DFT results

Formula, Space group, Method, Magnetic moment per atom [μB/atom]
Bi1 Fe4 La3 O12, "R3, rhombohedral", r2SCAN+U, 0.00
Au4 Ga1 Pt2, "P4/mmm, tetragonal", DFT (r2SCAN), 0.00
hexagonal HfRuP, -, DFT (r2SCAN), 0.00
Cd1 Ga4 P4 S1, "R3m, rhombohedral", DFT (r2SCAN), 0.00
As4 Cd2 Si1 Sn1, "I-4, tetragonal", HSE06+D3, 0.00
Nb1 Si1 Ta1 Te4, "P21/c, monoclinic", r2SCAN+rVV10, 0.00
N3 Na1 Si2, "Cmc21, orthorhombic", r2SCAN+rVV10, 0.00
O1 Te1 Ti1, "P213, cubic", r2SCAN+U, 0.00
ordered CdSe0.25S0.75, "Pmn21, orthorhombic", r2SCAN+rVV10, 0.00
kotulskite (palladium monotelluride), "P63/mmc, hexagonal", DFT (r2SCAN), 0.00
Sc1 Ti1 Y1, "P63/mmc, hexagonal", DFT (r2SCAN), 0.00
Ba2 Nb1 O4, "P4/mmm, tetragonal", DFT (r2SCAN), 0.00